Computed values

We ran r2SCAN+D3(BJ)-ATM on the neutral Ga vacancy (V_Ga) (site 1 of 2) in Mg3Ga2Si3N8 [P-4] (32 atoms/cell) and found that its net spin magnetisation per cell is 3 μ_B and its largest on-site spin moment is 0.495 μ_B.